DFT results

compound; symmetry; functional; result; measured
Ba2Ca(BO3)2; R-3m, No. 166; r²SCAN; "mass density 4.72 g/cm3; E_coh 6.33 eV atom⁻¹"; -
Rb2MgGeTe4; I-42m; r2SCAN+rVV10; "mass density 4.67 g/cm3; formation energy with respect to competing phases -23 meV atom⁻¹; E_coh 3.06 eV atom⁻¹"; -
Sr3LaNb3O12; R3; r²SCAN; "mass density 5.71 g/cm3; formation energy with respect to competing phases 5 meV atom⁻¹; E_coh 6.58 eV atom⁻¹"; -
YZr3N4; Pm-3m, No. 221; r²SCAN; "mass density 6.90 g/cm3; formation energy with respect to competing phases 51 meV atom⁻¹; E_coh 6.96 eV atom⁻¹; N(EF) 0.28 per eV per atom"; -
V3InN; Pm-3m; r²SCAN; "mass density 6.93 g/cm3; formation energy with respect to competing phases 114 meV atom⁻¹; E_coh 4.82 eV atom⁻¹; N(EF) 0.71 per eV per atom"; -
AgZn2AlSe4; I-42m, No. 121; r2SCAN+rVV10; "mass density 5.17 g/cm3; formation energy with respect to competing phases 10 meV atom⁻¹; E_coh 3.40 eV atom⁻¹"; -
Ni6Al2B; Fm-3m, No. 225; r²SCAN; "mass density 7.24 g/cm3; formation energy with respect to competing phases 13 meV atom⁻¹; E_coh 5.04 eV atom⁻¹; N(EF) 0.53 per eV per atom"; -
HfPt3; Pmmn, No. 59; r²SCAN; "mass density 19.57 g/cm3; formation energy with respect to competing phases 86 meV atom⁻¹; E_coh 6.92 eV atom⁻¹; N(EF) 0.30 per eV per atom"; -
Li5NbO5; C2/m; r²SCAN; "mass density 3.24 g/cm3; formation energy with respect to competing phases 10 meV atom⁻¹; E_coh 5.03 eV atom⁻¹"; -
CaCd2; Imma, No. 74; r²SCAN; "mass density 5.61 g/cm3; formation energy with respect to competing phases -40 meV atom⁻¹; N(EF) 0.56 per eV per atom"; -
Ti6Si2B; P-62m, No. 189; r²SCAN; "mass density 4.48 g/cm3; formation energy with respect to competing phases -20 meV atom⁻¹; E_coh 5.54 eV atom⁻¹; N(EF) 0.52 per eV per atom"; -
normal spinel manganese gallate; -; r²SCAN; "mass density 5.71 g/cm3; formation energy with respect to competing phases -36 meV atom⁻¹; E_coh 4.97 eV atom⁻¹"; -
Pt2Al3; P-3m1, No. 164; r²SCAN; "mass density 9.82 g/cm3; formation energy with respect to competing phases -59 meV atom⁻¹; E_coh 5.51 eV atom⁻¹; N(EF) 0.17 per eV per atom"; Pt2Al3 (phase not stated): density 9.862 g/cm³ (phase stable below 1794 K, X-ray)
Sb2SeCl; R-3m, No. 166; r2SCAN+rVV10; "mass density 5.05 g/cm3; formation energy with respect to competing phases 56 meV atom⁻¹; E_coh 2.84 eV atom⁻¹"; -
LiRuO2; Pnnm, No. 58; r²SCAN; "mass density 6.70 g/cm3; formation energy with respect to competing phases 93 meV atom⁻¹; E_coh 4.81 eV atom⁻¹; N(EF) 0.39 per eV per atom"; -
Ca2Si5N8; Cc, No. 9; r2SCAN+rVV10; "mass density 3.08 g/cm3; formation energy with respect to competing phases -32 meV atom⁻¹; E_coh 5.92 eV atom⁻¹"; -